Simulation summary

Crystal & Case & Theory & Remark & Result \\
\hline
β-Si3N4(0001) with 6.0 NH2 and 6.0 NH per nm² & reaction N-H* + Ta(NtBu)(NEt2)3 → N-Ta(NtBu)(NEt2)2* + HNEt2 (first ligand exchange), 1.50 nm² cell & r2SCAN+rVV10 & - & d(H–N) at the TS (bond formed) 1.32 Å; d(Ta–N) at the TS (bond formed) 2.46 Å; transition-state interatomic distance of the N–H bond broken in the reaction 1.32 Å; transition-state interatomic distance of the Ta–N bond broken in the reaction 2.24 Å; lower bound on the imaginary frequency of the transition state 1255 cm^-1 \\
bare TiN(100) surface & reaction Mo(NtBu)2(NMe2)2 → C12H29MoN4* + H* (by C-H scission, with the H going to the surface's N; Mo(NtBu)2(NMe2)2 = bis(tert-butylimido)bis(dimethylamido)molybdenum), 1.78 nm² cell & r2SCAN+rVV10 & other bonds change too & d$_{TS}$(H–N) of the bond formed in the reaction 1.16 Å; C–H separation at the saddle point for the bond that breaks 1.62 Å; lower bound on the imaginary frequency of the transition state 496 cm^-1 \\
amorphous HfO2 with 6.7 OH per nm² & reaction C4H4N* + H2O → pyrrole + OH* at a full inhibitor layer of pyrrole (bound by pyrrole + OH* → C4H4N* + H2O; 3.3 per nm²), 1.19 nm² cell & r2SCAN+rVV10 & one patch of a glass that a learned potential made & d$_{TS}$(H–N) of the bond formed in the reaction 1.41 Å; d$_{TS}$(O–Hf) of the bond formed in the reaction 2.16 Å; O–H separation at the saddle point for the bond that breaks 1.11 Å; N–Hf separation at the saddle point for the bond that breaks 2.57 Å; lower bound on the imaginary frequency of the transition state 546 cm^-1; zero-point energy correction to the transition-state energy relative to the separated reactants 0.02 eV \\
α-cristobalite SiO$_2$(101) with single silanols (one OH per surface Si) at 4.9 per nm² & reaction O-Hf(NEt2)3* → O-Hf(NEt2)(NEtCHMe)* + HNEt2 (hydrogen transfer between ligands; following O-H* + Hf(NEt2)4 → O-Hf(NEt2)3* + HNEt2; the grafted Hf is bonded to one O and one OH of the surface), 1.63 nm² cell & r2SCAN+rVV10 & - & d(H–N) at the TS (bond formed) 1.34 Å; d(Hf–C) at the TS (bond formed) 2.37 Å; transition-state interatomic distance of the C–H bond broken in the reaction 1.46 Å; transition-state interatomic distance of the Hf–N bond broken in the reaction 2.24 Å; lower bound on the imaginary frequency of the transition state 1317 cm^-1 \\
amorphous InGaZnO$_4$ surface with an OH density of 6.9 nm⁻² & reaction O-H* + Ti(NMe2)4 → O-Ti(NMe2)3* + HNMe2 (first ligand exchange), 1.16 nm² cell & r2SCAN+rVV10 & one patch of a glass that a learned potential made; other bonds change too & d(H–N) at the TS (bond formed) 1.49 Å; d(Ti–O) at the TS (bond formed) 2.91 Å; transition-state interatomic distance of the O–H bond broken in the reaction 1.09 Å; transition-state interatomic distance of the Ti–N bond broken in the reaction 2.07 Å; lower bound on the imaginary frequency of the transition state 114 cm^-1 \\
hydroxylated monoclinic ZrO$_2$(001) with 7.5×10¹⁴ cm⁻² bridging OH groups & reaction O-H* + O-Hf(C5H5)(NMe2)2* → (O)2Hf(C5H5)(NMe2)* + HNMe2 (later ligand exchange; following O-H* + HfCp(NMe2)3 → O-Hf(C5H5)(NMe2)2* + HNMe2; the grafted Hf is bonded to two O and one OH of the surface), 1.07 nm² cell & r2SCAN+rVV10 & - & d(H–N) at the TS (bond formed) 1.41 Å; transition-state interatomic distance of the O–H bond broken in the reaction 1.15 Å; transition-state interatomic distance of the Hf–N bond broken in the reaction 2.30 Å; lower bound on the imaginary frequency of the transition state 645 cm^-1 \\